First-principles data

Task: estimate the SevenNet-l3i5 (machine-learned potential) result for LiAgPbN₂ (P-4m2).
Answer: lowest optical phonon frequency at Γ (imaginary shown as negative) -61.81 1/cm